Calculated properties

At the DFT-LDA level, (La, Ga) co-substituted perovskite CaTiO$_{3}$ (4 La on Ca sites and 4 Ga on Ti sites per 8 formula units) (single SQS, relaxed to zero stress) (remark: not checked against measurements; the perovskite cell's tilts and polarity may come from its cation order) shows an energy of formation from the perovskites, 0.5 CaTiO$_{3}$ + 0.5 LaGaO$_{3}$ of 34.2 meV per formula unit.